First-principles data

DFT-r2SCAN gives a (100) slab of nickel germanide Ni7Ge4 [Imm2] (without spin polarization) a work function Φ of 4.92 eV. DFT-r2SCAN predicts that the point defect N_i in palladium germanide Pd5Ge2 [C2/c] (remark: with the framework broken) has an E_b of one added N atom of -2.42 eV. DFT-r2SCAN gives the calcium germanide CaGe [Cmcm] an elastic shear modulus of 38 GPa and an elastic modulus (E) of 92 GPa. r2SCAN+rVV10 gives the copper palladium telluride CuPdTe4 [P2/m] a mass per unit volume of 7.79 g/cm3, a signed distance to the hull of all other phases (positive above) of 15 meV atom⁻¹, a cohesive energy of the solid of 3.26 eV/atom and a D(E_F) of 0.47 per eV per atom. r2SCAN+rVV10 gives a (331) slab of pyrochlore Ca2Ir2O7 a surface formation energy of 1.62 J/m². r2SCAN+rVV10 predicts that the sodium gold antimonide Na2AuSb2 [C2/m] has a mass per unit volume of 6.27 g/cm3, a signed distance to the hull of all other phases (positive above) of 18 meV atom⁻¹, a cohesive energy of the solid of 2.73 eV/atom and a D(E_F) of 0.30 per eV per atom. DFT-r2SCAN gives a dilute F impurity in hafnium aluminum carbide Hf4AlC2 [Cmcm] a solution energy of F on the C site of -3.76 eV, a ΔH_sol(F on C site) at saturation of 1.28 eV and a misfit volume of substitutional fluorine on the carbon sublattice of 1.5 Å³. r2SCANh predicts that ordered Mg0.25Zn0.75Se0.9375S0.0625 [Cm] has an E_f of -1.05 eV/atom.